Relaxed structures from a DFT study of the reaction SiH2I2* → SiH2I* + I* on Si-terminated tetragonal WSi2(112) precovered with 4.0 N(CH3)2 per nm²

They can include metastable forms and reference structures, such as a clean host or a free molecule. Learned potentials proposed many of the starting structures, and made any amorphous part.

A slab (C10H30N5Si60W24), relaxed in rev-vdW-DF2 with the first 48 atoms held:
129
Lattice="12.8777 0 0 -3.2607 9.6582 0 0 0 27.5" pbc="T T F"
Si 3.079 3.092 6
Si 9.518 3.092 6
Si -0.154 6.311 6
Si 6.285 6.311 6
Si 3.051 9.531 6
Si 9.49 9.531 6
Si 5.51 2.3 6.67
Si 11.949 2.3 6.67
Si 2.276 5.519 6.67
Si 8.715 5.519 6.67
Si -0.957 8.739 6.67
Si 5.482 8.739 6.67
W 1.479 1.485 7.322
W 7.918 1.485 7.322
W 4.685 4.705 7.322
W 11.124 4.705 7.322
W 1.451 7.924 7.322
W 7.89 7.924 7.322
Si 3.887 0.671 7.973
Si 10.326 0.671 7.973
Si 0.654 3.89 7.973
Si 7.093 3.89 7.973
Si 3.86 7.109 7.973
Si 10.299 7.109 7.973
Si 3.085 3.098 8.643
Si 9.524 3.098 8.643
Si -0.148 6.317 8.643
Si 6.29 6.317 8.643
Si 3.057 9.537 8.643
Si 9.496 9.537 8.643
W 5.493 2.283 9.294
W 11.932 2.283 9.294
W 2.26 5.503 9.294
W 8.699 5.503 9.294
W -0.973 8.722 9.294
W 5.465 8.722 9.294
Si 1.462 1.468 9.946
Si 7.901 1.468 9.946
Si 4.668 4.688 9.946
Si 11.107 4.688 9.946
Si 1.435 7.907 9.946
Si 7.874 7.907 9.946
Si 3.893 0.676 10.616
Si 10.332 0.676 10.616
Si 0.66 3.896 10.616
Si 7.099 3.896 10.616
Si 3.866 7.115 10.616
Si 10.304 7.115 10.616
W 3.088 3.099 11.26
W 9.515 3.103 11.263
W -0.159 6.321 11.264
W 6.291 6.309 11.25
W 3.055 9.534 11.254
W 9.495 9.529 11.267
Si 5.511 2.303 11.86
Si 11.957 2.299 11.879
Si 2.259 5.536 11.886
Si 8.724 5.518 11.896
Si -0.962 8.732 11.887
Si 5.477 8.745 11.874
Si 4.67 4.687 12.736
Si 7.908 1.445 12.754
Si 1.443 1.464 12.811
Si 11.096 4.689 12.787
Si 1.411 7.888 12.829
Si 7.872 7.899 12.771
W 3.914 0.702 13.147
W 10.342 0.681 13.135
W 0.671 3.912 13.133
W 3.889 7.133 13.147
W 7.124 3.918 13.17
W 10.31 7.131 13.203
Si 6.249 6.288 13.825
Si 9.484 3.049 13.86
Si 3.047 3.063 13.855
Si -0.195 6.246 13.899
Si 3.05 9.456 13.863
Si 9.428 9.523 13.882
Si 5.658 2.225 14.307
Si 11.893 2.462 14.495
Si 2.505 5.436 14.493
Si 5.673 8.698 14.504
Si -0.918 8.86 14.514
Si 8.647 5.67 14.585
H 6.383 4.634 16.098
H 4.229 0.52 16.186
N 11.924 2.446 16.247
N 2.368 5.476 16.241
H 2.13 7.571 16.24
N 5.675 8.684 16.236
N -0.813 9.055 16.245
H 10.056 0.797 16.323
N 8.325 5.46 16.295
H 0.753 1.218 16.352
H 10.252 3.696 16.454
H 4.574 6.898 16.474
H 2.395 3.39 16.556
H -2.644 8.145 16.672
C 7.181 4.749 16.844
H 0.699 6.664 16.808
C 1.811 6.69 16.816
C 3.506 0.133 16.915
H 10.217 6.103 16.928
C 9.485 0.136 16.988
C -0.057 1.593 16.994
H 0.871 4.192 17.029
C 1.973 4.304 17.001
C 11.023 3.215 17.073
C 4.974 7.73 17.07
H 7.465 3.733 17.188
C -1.719 8.433 17.183
C 9.23 5.886 17.345
H 12.286 0.722 17.422
H 8.683 0.73 17.475
H 3.091 0.989 17.484
H -1.319 4.01 17.631
H 4.133 8.214 17.603
H 0.784 9.144 17.633
H 6.773 5.301 17.709
H -1.271 7.535 17.654
H 0.404 2.143 17.836
H 10.512 2.576 17.821
H 5.657 7.318 17.838
H 6.897 9.426 17.787
H 2.143 6.81 17.863
H 8.851 6.785 17.872
H 2.344 4.385 18.039
H -1.976 9.134 17.997
H 9.347 5.089 18.1
